MACE-MPA-0 (machine-learned potential) predicts that Zr₃VCN₃ (P4/mmm) (remark: not the ground state) has a bulk elastic modulus of 243 GPa. PBEsol gives ZrScGa4 (P6/mmm) a bulk elastic modulus of 105 GPa. PET-OMat-S (machine-learned potential) gives Ce₂S₂Te (P3̄m1) a bulk elastic modulus of 48 GPa. PBEsol predicts that K₅AgO₂Se (P4/mmm) (at the lattice parameters of K₅AgO₂Po) has a bulk elastic modulus of 18 GPa. PBEsol gives BaNiPb3 (I4mm) a bulk elastic modulus of 54 GPa. MACE-MPA-0 (machine-learned potential) predicts that TiNi₂Al₅ (P2/m) has a bulk elastic modulus of 118 GPa. PBEsol gives RbPH (P1) (on the lattice of CsPH) a bulk elastic modulus of 6 GPa. PET-OMat-S (machine-learned potential) predicts that Pb₆S₅ (C2/m) has a bulk elastic modulus of 37 GPa. PET-MAD-S 1.6 (machine-learned potential) predicts that La₃O₄At (P4/mmm) has a bulk elastic modulus of 50 GPa. rev-vdW-DF2 predicts that RhSeBr (P3m1) has a bulk elastic modulus of 36 GPa. PET-OMAD-S (machine-learned potential) gives BaSc₄Ga₅ (P4/mmm) a bulk elastic modulus of 64 GPa. SevenNet-l3i5 (machine-learned potential) gives Co₅PdCu₂ (R3m) a bulk elastic modulus of 192 GPa.